{"compound": "trigonal WNbS₃Cl", "space_group": "No. 156", "method": "HSE06+D3", "theoretical band gap E_g [eV]": 1.10}
{"compound": "monoclinic SnAlLiSiN₄", "space_group": "No. 14", "method": "r2SCAN", "magnetic moment [μB per atom]": 0.00}
{"compound": "cubic Be₂CuPt(111) slab", "space_group": "No. 225", "method": "r2SCAN", "work function Φ [eV]": 4.46}
{"compound": "monoclinic LaReO₇C", "space_group": "No. 4", "method": "HSE06", "theoretical minimum vertical gap between the valence and conduction bands [eV]": 4.82}
{"compound": "hexagonal RhSr₃Ba₃Sb₂", "space_group": "No. 189", "method": "r2SCAN", "bulk elastic modulus [GPa]": 29}
{"compound": "monoclinic GaIr₄Ta₃", "space_group": "No. 12", "method": "LDA", "G-modulus [GPa]": 100, "Young's modulus E [GPa]": 271}
{"compound": "tetragonal TiSc₄N₄", "space_group": "No. 87", "system": "He interstitial", "method": "r2SCAN", "E_b of one added He atom [eV]": -2.60, "relaxation volume of one He interstitial [Å³]": 4.1, "difference in total cell magnetic moment (with minus without one interstitial He atom) [μ_B]": 0.30}
{"compound": "orthorhombic V₅CoLu₆O₂₄", "space_group": "No. 22", "method": "r2SCAN+U", "maximum local moment m_max [μ_B]": 2.39, "magnetisation μ_0M [T]": 0.10, "magnetic energy difference ΔE = E_other − E_FM (lowest-energy other order) [meV per magnetic atom]": 5}